- hexagonal Nb₃S₄ in P6₃/m, #176: DFT (r2SCAN) theoretical density 4.95 g/cm³, decomposition energy ΔEd (compound minus competing phases) -21 meV atom⁻¹, cohesive energy Ec 5.73 eV per atom, N(EF) 0.48 per eV per atom
- Be15PbSi16As32 in I-4: DFT (r2SCAN) theoretical density 4.26 g/cm³, decomposition energy ΔEd (compound minus competing phases) 42 meV atom⁻¹, cohesive energy Ec 3.78 eV per atom
- Sn5Se7 in C2/m: DFT (r2SCAN) theoretical density 5.74 g/cm³, decomposition energy ΔEd (compound minus competing phases) 29 meV atom⁻¹, cohesive energy Ec 3.24 eV per atom, N(EF) 0.17 per eV per atom
- Au4Sn in C2/m: r2SCAN+rVV10 theoretical density 16.48 g/cm³, decomposition energy ΔEd (compound minus competing phases) 45 meV atom⁻¹, cohesive energy Ec 3.75 eV per atom, N(EF) 0.29 per eV per atom